Computed values

TiN(111) with a complete NH monolayer at the would-be N positions, I atom (bonded to Hf; accepting an H bond from N; one of 4 alike) of intact adsorbed HfI4, adsorption density 1.08 nm⁻² by r2SCAN ΔSCF on r2SCAN+rVV10 geometries (remark: not checked against measurements; an idealized termination) → ΔBE(I 3d5/2) vs. I bonded to Hf in HfI4(g) (adsorbate-free surface work function Φ added) -5.27 eV, I 3d5/2 BE shift, initial-state part (adsorbate-free surface WF added, reference: I bonded to Hf in gas-phase HfI4) -3.59 eV, I 3d5/2 BE shift due to final-state effects, referenced to I bound to Hf in HfI4 vapor (WF of the adsorbate-free surface added to the BE) -1.68 eV
clean Rh(111) surface, I atom (in I3Ti; bonded to Ti, and to 3 Rh of the surface; one of 2 alike) of reacted TiI4 (split into I3Ti (on Rh) and I (on Rh)), adsorption density 1.01 nm⁻² by PBEsol ΔSCF on r2SCAN+rVV10 geometries (remark: not checked against measurements; other products may be lower) → core-level I 3d5/2 binding-energy shift (relative to I bonded to Ti in gaseous titanium tetraiodide, after adding the adsorbate-free surface's work function) -1.02 eV
bare Ir(111), I atom (bonded to Ti, and to 3 Ir of the surface) of intact adsorbed TiI4, coverage 0.98 per nm² by RPBE ΔSCF on r2SCAN+rVV10 geometries (remark: not checked against measurements; partly dissociated, with a bond stretched by over 18%; at best metastable, as a reacted form is lower) → core-level I 3d5/2 binding-energy shift (relative to I bonded to Ti in gaseous titanium tetraiodide, after adding the adsorbate-free surface's work function) -0.83 eV